Simulation summary

crystal & functional & remark & log10 of the desorption rate constant in s⁻¹ (200 °C) & log10 of the desorption rate constant in s⁻¹ (300 °C) & log10 of the desorption rate constant in s⁻¹ (400 °C) \\
\hline
Al(CH$_{3}$)$_{2}$Cl adspecies on the Al termination of Ni$_{2}$Al$_{3}$(10$\bar{1}$1) & detailed balance with unit sticking on rev-vdW-DF2 & this method missed its lab check on binding energies & 0.3 & 3.4 & 5.5 \\